DFT results

r2SCAN+rVV10 with HSE06 band edges predicts that the single-layer ZrS₃/Tl(0001) interface (remark: this method failed a lab check: a barrier's change between two contacts, against spectra) has a Schottky barrier to the conduction band of 0.0372 eV and a Schottky barrier to the valence band of 1.99 eV. r2SCAN+rVV10 with HSE06 band edges predicts that Rh(111) on top of Li-terminated LiAlO₂(101) has a Schottky barrier to the conduction band of 3.12 eV. r2SCAN+rVV10 with HSE06 band edges gives the single-layer ZrS₂/Pb(110) interface (remark: this method failed a lab check: a barrier's change between two contacts, against spectra) a Schottky barrier to the conduction band of 0.285 eV and a Schottky barrier to the valence band of 1.70 eV. r2SCAN+rVV10 with HSE06 band edges gives R3m NiS(02-21) on R-3c InBO3(10-11) (remark: this method failed a lab check: a barrier's change between two metals on one substrate) a Schottky barrier to the conduction band of 1.48 eV and a Schottky barrier to the valence band of 3.28 eV. r2SCAN+rVV10 with HSE06 band edges gives Pm-3m SrHg(100) on P-31m CdAs2O6(10-10) (remark: this method failed a lab check: a barrier's change between two metals on one substrate) a Schottky barrier to the conduction band of -0.111 eV and a Schottky barrier to the valence band of 4.33 eV. r2SCAN+rVV10 with HSE06 band edges predicts that P6₃/mcm Sc₅Si₃(101̄0)/P3̄m1 La₂O₂Se(011̄1) (remark: this method failed a lab check: a barrier's change between two metals on one substrate) has a Schottky barrier to the conduction band of 0.614 eV and a Schottky barrier to the valence band of 2.65 eV. r2SCAN+rVV10 with HSE06 band edges gives Pm3̄m TbHg(111)/R3̄ In₆WO₁₂(0001) (remark: this method failed a lab check: a barrier's change between two metals on one substrate; 4f levels left out) a Schottky barrier to the conduction band of -0.212 eV and a Schottky barrier to the valence band of 3.93 eV. r2SCAN+rVV10 with HSE06 band edges gives Fe(110) on top of CaF₂(110) a Schottky barrier to the conduction band of 3.84 eV. r2SCAN+rVV10 with HSE06 band edges predicts that P42/mnm IrO2(110) on Fm-3m SrO(100) (remark: this method failed a lab check: a barrier's change between two metals on one substrate) has a Schottky barrier to the conduction band of 3.32 eV and a Schottky barrier to the valence band of 1.45 eV. As measured, Au on HfO2 has a Schottky barrier for electrons of 3.7 eV (ALD film on (100) Si, internal photoemission). r2SCAN+rVV10 with HSE06 band edges gives Au(111) on top of baddeleyite-type HfO₂(001) a Schottky barrier to the conduction band of 2.20 eV. r2SCAN+rVV10 with HSE06 band edges predicts that Fm3̄m YP(100)/F4̄3m InP(110) (remark: this method failed a lab check: a barrier's change between two metals on one substrate) has a Schottky barrier to the conduction band of 0.814 eV and a Schottky barrier to the valence band of 0.567 eV. r2SCAN+rVV10 with HSE06 band edges predicts that P2₁/m Ir₄Si₅(101̄)/R3̄m YOF(0001) (remark: this method failed a lab check: a barrier's change between two metals on one substrate) has a Schottky barrier to the conduction band of 2.83 eV and a Schottky barrier to the valence band of 3.83 eV. r2SCAN+rVV10 with HSE06 band edges predicts that P6̄m2 NbN(101̄2)/P4̄2m AgIn₅Se₈(001), coincidence cell 2 (remark: this method failed a lab check: a barrier's change between two metals on one substrate) has a Schottky barrier to the conduction band of 0.915 eV and a Schottky barrier to the valence band of 0.266 eV. r2SCAN+rVV10 with HSE06 band edges predicts that the single-layer SnSe/PdTe₂ interface (remark: this method failed a lab check: a barrier's change between two contacts, against spectra) has a Schottky barrier to the conduction band of 1.10 eV and a Schottky barrier to the valence band of 0.446 eV. r2SCAN+rVV10 with HSE06 band edges predicts that Pm3̄m ZrIr₃(110)/Pm3̄m SrTiO₃(100), coincidence cell 4 (remark: this method failed a lab check: a barrier's change between two metals on one substrate) has a Schottky barrier to the conduction band of 0.440 eV and a Schottky barrier to the valence band of 2.90 eV. r2SCAN+rVV10 with HSE06 band edges gives Fd-3m SrPd2(100) on Cmce Bi2TeO6(010) (remark: this method failed a lab check: a barrier's change between two metals on one substrate) a Schottky barrier to the conduction band of 0.509 eV and a Schottky barrier to the valence band of 2.46 eV. r2SCAN+rVV10 with HSE06 band edges gives Fm-3m Cu(100) on P21/c La2Si2O7(001) (remark: this method failed a lab check: a barrier's change between two metals on one substrate) a Schottky barrier to the conduction band of 2.68 eV and a Schottky barrier to the valence band of 4.27 eV. r2SCAN+rVV10 with HSE06 band edges predicts that Pm3̄m ScAl₃(110)/Fd3̄m CoCr₂O₄(110), coincidence cell 2 (remark: this method failed a lab check: a barrier's change between two metals on one substrate) has a Schottky barrier to the conduction band of 1.54 eV and a Schottky barrier to the valence band of 2.31 eV. r2SCAN+rVV10 with HSE06 band edges gives Fm3̄m CoSi₂(111)/Fm3̄m CaO(100) (remark: this method failed a lab check: a barrier's change between two metals on one substrate) a Schottky barrier to the conduction band of 1.81 eV and a Schottky barrier to the valence band of 3.50 eV. r2SCAN+rVV10 with HSE06 band edges gives I4/mcm Hf2Si(001) on F-43m GaP(110) (remark: this method failed a lab check: a barrier's change between two metals on one substrate) a Schottky barrier to the conduction band of 1.27 eV and a Schottky barrier to the valence band of 0.947 eV. r2SCAN with HSE06 band edges predicts that Yb3Ge5 on ZnS(001) (remark: this method failed a lab check: a barrier's change between two contacts on one III–V crystal; this method failed a lab check: a barrier's change between two nitrides or other such compounds on Si or Ge) has a Schottky barrier to the conduction band of 0.525 eV and a Schottky barrier to the valence band of 2.83 eV. r2SCAN+rVV10 with HSE06 band edges predicts that P4/mmm TaRu(101) on P4/nmm ThOS(001) (remark: this method failed a lab check: a barrier's change between two metals on one substrate) has a Schottky barrier to the conduction band of -0.339 eV and a Schottky barrier to the valence band of 2.19 eV. r2SCAN with HSE06 band edges predicts that Pt2Ge on ZnTe(001) (remark: this method failed a lab check: a barrier's change between two contacts on one III–V crystal; this method failed a lab check: a barrier's change between two nitrides or other such compounds on Si or Ge) has a Schottky barrier to the conduction band of 1.26 eV and a Schottky barrier to the valence band of 0.700 eV. r2SCAN+rVV10 with HSE06 band edges gives P63/mmc Ta2GaC(0001) on I-42d CuGaS2(101) (remark: this method failed a lab check: a barrier's change between two metals on one substrate) a Schottky barrier to the conduction band of 1.44 eV and a Schottky barrier to the valence band of 0.747 eV. r2SCAN+rVV10 with HSE06 band edges gives Fm3̄m Rh(100)/Cmcm Gd₃NbO₇(010) (remark: this method failed a lab check: a barrier's change between two metals on one substrate; 4f levels left out) a Schottky barrier to the conduction band of 2.10 eV and a Schottky barrier to the valence band of 2.16 eV. r2SCAN+rVV10 with HSE06 band edges gives R3̄m Bi(0001)/Fm3̄m CaF₂(111) (remark: this method failed a lab check: a barrier's change between two metals on one substrate) a Schottky barrier to the conduction band of 3.63 eV and a Schottky barrier to the valence band of 5.86 eV. r2SCAN+rVV10 with HSE06 band edges gives Fm3̄m Al(110)/I4₁/a CaMoO₄(112) (remark: this method failed a lab check: a barrier's change between two metals on one substrate) a Schottky barrier to the conduction band of 0.403 eV and a Schottky barrier to the valence band of 4.42 eV. r2SCAN+rVV10 with HSE06 band edges gives I4/mcm W₂B(001)/Pnma CaSnO₃(010) (remark: this method failed a lab check: a barrier's change between two metals on one substrate) a Schottky barrier to the conduction band of 0.193 eV and a Schottky barrier to the valence band of 4.01 eV. r2SCAN+rVV10 with HSE06 band edges predicts that P6̄2m TaN(101̄0)/R3m BaTiO₃(112̄0) (remark: this method failed a lab check: a barrier's change between two metals on one substrate) has a Schottky barrier to the conduction band of 0.248 eV and a Schottky barrier to the valence band of 3.42 eV. r2SCAN+rVV10 with HSE06 band edges gives P63/mmc Ru(0001) on F-43m AlAs(110), fit 3 (remark: this method failed a lab check: a barrier's change between two metals on one substrate) a Schottky barrier to the conduction band of 0.464 eV and a Schottky barrier to the valence band of 1.52 eV. r2SCAN+rVV10 with HSE06 band edges gives C2/m TaSb₂(201̄)/P3̄m1 Ge₂Sb₂Te₅(0001) (remark: this method failed a lab check: a barrier's change between two metals on one substrate) a Schottky barrier to the conduction band of 0.230 eV and a Schottky barrier to the valence band of 0.103 eV. r2SCAN with hybrid band edges gives 4H-SiC covered by a-Y₀.₅Zr₀.₅O₁.₅N₀.₁₇ (remark: a learned potential made the glass; this method failed a lab check: barrier for electrons) a CBO (Y₀.₅Zr₀.₅O₁.₅N₀.₁₇ − 4H-SiC) of -0.0560 eV.